{"compound": "amorphous In-Ga-Zn-O (In:Ga:Zn = 5:1:3)", "system": "In atom (bonded to 6 O at 2.15 to 2.28 Å), defect-free, quenched sample 3", "method": "DFT-r2SCAN", "remark": "such values missed their lab check, which had only other elements; a learned potential made the glass; the sign means little, as η is near 1", "C_Q (e²qQ/h) of ¹¹⁵In [MHz]": -59, "asymmetry η_Q of the quadrupole coupling tensor": 0.95}